PbCd(BO3)2 (R-3), (10-14)-oriented surface by band alignment in G0W0 (on r²SCAN's bands) → ionisation energy of the most stable surface (G₀W₀) 8.59 eV, G0W0 electron affinity 5.21 eV
GeTe (Pnma) by r²SCAN+D4 → total magnetic moment per atom 0.00 μ_B/atom
LaGeSbO6 (P312) by DFT (r2SCAN) → E_f -2.36 eV/atom
NaCu4S4 (P-3m1), (0001)-oriented surface by DFT (PBE) → surface energy σ 0.35 J/m^2
InSe (dopant: Cd, doping density: 10^17.2/cm³, growth: 570 °C at anion share 1) by HSE06 defect energies in mass action → chemical-potential supersaturation 0.193 eV
Ba5Ta2O10 (Cm) by DFT (r2SCAN) → E_f -3.16 eV/atom
LiAlSi2O6 (C2/c) by DD-r²SCANH → DD-r²SCANH direct–fundamental gap difference E_g,dir − E_g 0.10 eV
ReB2 (P63/mmc) by DFT (r2SCAN) → V/N 8.9 Å3/atom
rubidium aluminium sulfate (RbAl(SO4)2) (P-3m1) by DFT (r2SCAN) → optical dielectric constant calculated with r2SCAN 2.26
PaIr (Cmcm), (010)-oriented surface by DFT (r2SCAN) → workfunction 4.02 eV
Th2Pd (I4/mcm), (110)-oriented surface by DFT (PBE) → surface energy σ 1.34 J/m^2
Ca3GaN3 (P63/m) by the study of doping limits (r²SCAN, against HSE06's band edges) → p-type Fermi level limit above E_v 0.83 eV, n-type pinning energy below the CBM -1.18 eV
Rh6AuGe3As (P-6m2) by DFT (r2SCAN) → total magnetic moment per atom 0.00 μ_B/atom
RbGaMo2O8 (P-3m1) by DFT (r2SCAN) → V/N 17.2 Å3/atom
Co3P4 (C2/m) by DFT (r2SCAN) → V/N 12.1 Å3/atom
CsHf2N3 (P-3m1) by PBEsol, harmonic → minimum PBEsol ω_opt at Γ (< 0 if imaginary) 49 cm-1, PBEsol wavenumber of the highest mode at q = 0 with no LO-TO correction 615 cm-1, PBEsol-calculated frequency of the lowest-lying cell-doubling phonon (negative for an unstable mode) 28 cm-1, most negative phonon frequency (PBEsol, 0 if no imaginary modes) 0 cm-1, PBEsol highest phonon frequency ω_max 651 cm-1, mean vibrational frequency calculated with the PBEsol functional 305 cm-1